* α-alumina, substitutional N on the O site neighboring substitutional Cl on the O site, charge +1, spin 1/2, about C1 symmetry, nucleus: Al with 5 O at 1.85 to 2.00 Å and 1 N at 1.91 Å, 1.91 Å from the atom with the most spin: DD-PBE0 on HSE06 geometries (remark: the isotropic part lacks core polarization) isotropic hyperfine parameter a for ²⁷Al -22.6 MHz, ²⁷Al dipolar hyperfine coupling b (A∥ = a_iso + 2b) 1.82 MHz
* HfZrO4 [Pc], Al on Hf's site next to La on Hf's site, polar orthorhombic phase, Hf and Zr in alternate (001) planes, charge -1, spin 1/2, about C1 symmetry, nucleus: Zr with 7 O at 2.06 to 2.29 Å, 3.55 Å from the atom with the most spin: HSE06 (remark: this charge is never the stable one; the isotropic part is numerically unsure by about 3 MHz; the isotropic part lacks core polarization) ⁹¹Zr isotropic hyperfine coupling constant 3.77 MHz
* wurtzite AlN [P63mc], Ca on Al's site next to Ga on Al's site, charge 0, spin 1/2, about C1 symmetry, nucleus: Al with 4 N at 1.86 to 1.90 Å, 1.9 Å from the atom with the most spin: PBEsol on HSE06 geometries ²⁷Al quadrupolar coupling constant 4.92 MHz, integrated spin magnetization in the atom's Voronoi volume -0.001 electrons
* wurtzite GaN [P63mc], Fe on Ga's site next to Li on Ga's site, charge +1, spin 3, about Cs symmetry, nucleus: Li with 4 N at 1.97 to 2.20 Å, part of the defect, 3.09 Å from the atom with the most spin: HSE06 (remark: may be spin-contaminated) ⁷Li Fermi contact coupling A_iso 1.07 MHz, anisotropic ⁷Li hyperfine constant b (A∥ = a + 2b) -0.41 MHz, CQ(⁷Li) 0.27 MHz, η 0.37, integrated spin magnetization in the atom's Voronoi volume 0.066 electrons, atomic s spin population ρs (PAW sphere) 0.001 electrons
* the aqueous cleavage of the Ge-O bond of Ge(SiH3)3-OH (a cluster model of SiGe) by H2O2 (keeping its O-O bond), 3 further explicit waters, etchant at 1 mol/L, direct path with no adduct: LC-ωPBE-D3(BJ)/SMD//B3LYP-D4 (remark: this method missed its lab check; the change with temperature is unreliable) log₁₀(k_TST/s⁻¹) per bond (80 °C, [etchant] = 1 M) -3.9
* NH-terminated TiN(111) (1 ML of NH on the sites of the next N layer), F atom (in ClF, which has no bond to the surface; bonded to Cl) of reacted ClF3 (split into ClF2 (on Ti) and F (on Ti)), adsorbate coverage of 1.08 per nm²: r²SCAN ΔSCF on r²SCAN+rVV10 geometries (remark: not checked against measurements; an idealized termination; other products may be lower) initial-state part of the F 1s shift (relative to F bonded to Cl in gaseous ClF3, a mean over 3 such atoms, after adding the adsorbate-free surface's work function) -2.83 eV
* aqueous oxidation of the Si-H bond of Si-H on the dimer of a nine-atom cage cut from Si(100) and capped with H (a cluster model of silicon) by H2O2 with HF, microsolvated by 3 additional waters, 1 M etchant with its components preassociated, oxidation in a single step: ωB97M-V/C-PCM//B3LYP-D4 (remark: this method missed its lab check; the change with temperature is unreliable) log10(k_Eyring/s⁻¹) per bond at 80 °C with 1 mol/L pre-associated etchant -10.1
* diffusion of Re along the (10-11)[1-210] symmetric tilt GB in hcp Ru: RPBE (remark: the same calculation in r2SCAN missed its lab check) substitutional rhenium energy relative to the most stable rhenium state there 0.00 eV, relative energy of the substitutional Re–vacancy pair on Ru sites, referenced to the most stable Re state there 1.84 eV
* the reaction SiH3Cl* → SiH2Cl* + H* on Si-terminated PtSi(011) (axes b < a < c) precovered with 3.8 CH3 per nm², 1.58 nm² cell: harmonic transition-state theory on r²SCAN+rVV10//rev-vdW-DF2 (remark: the same calculation in rev-vdW-DF2 missed its lab check on clean surfaces' barriers) log10 k_fwd (s⁻¹) at 200 °C 10.3, log10 k_fwd (s⁻¹) at 300 °C 10.5, log10 k_fwd (s⁻¹) at 400 °C 10.6, log10 of the reverse rate coefficient in s⁻¹ per surface site at 300 °C, for unit coverages of the reacting species -2.2
* Ir (iridium) [Fm-3m, #225], (111) cleavage with N occupying interstitial sites on the fracture plane, 3.91 N atoms/nm² (1 per 4 primitive surface cells), charge-neutral supercell, cleaved between atomic layers 2.22 Å apart: PBEsol on rescaled r²SCAN geometries (remark: not checked against measurements) segregation energy per N atom from the bulk to the relaxed fracture surface (negative for an embrittler) -3.09 eV, relative shift of the relaxed separation work from the pure-crystal value -36.6 %, relaxed W_sep (total for the two surfaces) 3.38 J/m^2
* clean Al(111), reacted hexafluorobutadiene (split into 2 × F (on Al) and C4F4 (on Al)), adsorbate coverage of 0.91 per nm²: r²SCAN on r²SCAN+rVV10 geometries (remark: other products may be lower) electron work function (EWF) with adsorbate 5.73 eV
* the gas-phase ligand exchange SiH2I2 + SiCl(CH3)3 → SiH2ClI + SiI(CH3)3: transition-state theory with Eckart tunneling on CCSD(T)//ωB97X-D3(BJ) (remark: not checked against measurements; its basis overbinds saddles with such heavy atoms, so the barrier is probably too low) log₁₀ of the rate coefficient in cm³ molecule⁻¹ s⁻¹ at 100 °C in the high-pressure limit -39.4, log₁₀ of the rate coefficient in cm³ molecule⁻¹ s⁻¹ at 200 °C in the high-pressure limit -34.3, log₁₀ of the rate coefficient in cm³ molecule⁻¹ s⁻¹ at 300 °C in the high-pressure limit -30.9, log₁₀ of the rate coefficient in cm³ molecule⁻¹ s⁻¹ at 400 °C in the high-pressure limit -28.5
* reaction Ru(acac)3* → Ru(CH3C(O)CC(CH3)O)(acac)2* + H* on Al-terminated RuAl(100) precovered with 14.9 Al per nm², 1.61 nm² cell, acac: acetylacetonate: optB88-vdW//rev-vdW-DF2 (remark: the same calculation in rev-vdW-DF2 missed its lab check on clean surfaces' barriers; the barrier may be far too high, as the path may not begin at the reactant's lowest pose; the layer is metastable; the barrier may be too low, as DFT didn't follow the whole path; it binds differently on the clean surface) ΔETS relative to the clean surface (gas-phase reference for both) -0.52 eV
* intermediate of the gas-phase ligand exchange Ru(CH2CHCH2)2(cod) + AlCl3 → Ru(CH2CHCH2)(cod)Cl + Al(CH2CHCH2)Cl2, singlet, with both the old and the new bonds; cod: 1,5-cyclooctadiene: ωB97X-D3(BJ) S_rel (298 K, 1 bar, separated reactants as zero) -172.8 J/(mol K), Hirshfeld charge of the first reactant fragment 0.29 e
* Ge-Ge bond cleavage by F⁻ in the germanium cluster model Ge(GeH3)(OH)2-GeH3 in water, 6 additional explicit water molecules, 1 M etchant, associative mechanism: ωB97M-V/SMD//B3LYP-D4 (remark: this method missed its lab check; ωB97M-V's barriers for Ge and SiGe are far above those from measured etch rates) effective activation Gibbs energy at 25 °C (maximum rise above the lowest preceding minimum, reactants included) 105.7 kJ mol⁻¹, log₁₀(k_TST/s⁻¹) per bond (25 °C, [etchant] = 1 M) -5.7, dilute-limit log k at 25 °C (k = second-order Eyring rate constant per bond in M⁻¹ s⁻¹) -5.7
* clean MgO(100) surface, one impact of a neutral 35 eV Ar atom, incident along the normal, aimed at a point 0.1 Å from the highest Mg atom, on a line that passes 0.10 Å from Mg at the top and 0.09 Å from O 2.1 Å below the top, slab at 0 K, depths below the host's highest atom, negative above it: r²SCAN molecular dynamics (remark: the total energy wasn't well conserved; one trajectory, not a mean) potential energy change at 1 fs -0.03 eV, potential energy change at 6 fs -0.05 eV, potential energy change at 11 fs 0.00 eV, potential energy change at 16 fs 0.91 eV, potential energy change at 21.3 fs 10.07 eV, potential energy change at 23.7 fs 15.62 eV